Simulation summary

Compound  Case  Theory  Remark  Change in zero-point energy from the separated reactants to the product [eV]
I-terminated Si(100)-(2×1) (one I per dimer atom)  etch step (*Si)2(*SiI)SiI + I2(g) → (*Si)(*SiI)SiI2 + *SiI (I2 breaking the Si-Si back bond), 1.18 nm² surface cell  r2SCAN+rVV10  a ligand bridges two atoms, which the equation doesn't show; includes the strain of a crowded layer  0.01